{"compound": "V_O defect in amorphous In-Ga oxide, In/Ga = 2/1", "system": "mean over samples", "method": "DD-PBE0", "remark": "a learned potential made the glass; not checked against measurements", "long-range diffusion barrier relative to the most stable site, q = +2 [eV]": 1.35}
{"compound": "V_O defect in amorphous Ga-Zn oxide, Ga/Zn = 1/2", "system": "mean over samples", "method": "DFT (r2SCAN)", "remark": "a learned potential made the glass; not checked against measurements", "long-range diffusion barrier relative to the most stable site, q = +2 [eV]": 1.47}
{"compound": "interstitial hydrogen in amorphous indium gallium zinc oxide (In:Ga:Zn = 1:1:4)", "system": "156-atom model no. 6", "method": "DFT (r2SCAN)", "remark": "a learned potential made the glass; the activation energy is too high, to judge by measurements", "long-range diffusion barrier relative to the most stable site, q = +1 [eV]": 1.16}
{"compound": "amorphous gallium zinc oxide (Ga:Zn = 1:1 in atomic ratio) with interstitial hydrogen", "system": "162-atom model no. 2", "method": "DD-PBE0", "remark": "a learned potential made the glass; the activation energy is too high, to judge by measurements", "long-range diffusion barrier relative to the most stable site, q = +1 [eV]": 1.28}